First-principles data

r²SCAN gives a Zn atom (bonded to 4 O; 2.86 Å from the defect) at interstitial H (charge -1; as a hydroxyl; nearest metals In at 2.5 Å, In at 2.5 Å, In at 2.6 Å, Zn at 2.9 Å and Ga at 3.1 Å) in am-InGaZnO4 (remark: such values missed their lab check; a learned potential made the glass; metals trap two of the electrons, and in HSE06 such forms are almost never as stable as charge +1; includes a lasting rearrangement of the glass) a ⁶⁷Zn quadrupolar coupling constant C_Q of 25.5 MHz and an EFG asymmetry parameter η of 0.85.